With rev-vdW-DF2, we obtain for the band of the bend of OH bonded to Si (the higher in wavenumber of 2 such; one mode per cell) at the reacting site before the step Hf-O-H* + ZnEt2 → Hf-O-ZnEt* + C2H6 (earlier: HfCl4 binds at O-H and loses Cl as HCl, then H2O replaces the grafted group's Cl with OH, releasing HCl (three times)) on α-cristobalite SiO2(101) with a single-silanol density of 4.9 nm⁻² (1.6 nm² cell) (remark: not checked against measurements) an out-of-plane IR intensity per cell of 26 km/mol.